First-principles data

Compound  Symmetry  Case  Theory  Remark  Static k value
Cs3GaF6  P-1  -  DFT (PBEsol)  -  9
LiHClBr  Cm  -  r2SCAN meta-GGA  -  4
Cd2AlPN4  Pmn21  -  DFT (PBEsol)  doubtful  11
SrScAlTeSe3  Aem2  -  r2SCAN meta-GGA  -  12
KNa2SbSe3S  Cm  -  DFT (PBEsol)  doubtful  12
Ag2PtF6  R-3  +1.5% shear strain between [1-100] and [0001]  r2SCAN meta-GGA  -  6
K3RbBr4  Cmmm  -  DFT (PBEsol)  -  5
Sc4N2O3  C2/m  -  DFT (PBEsol)  -  22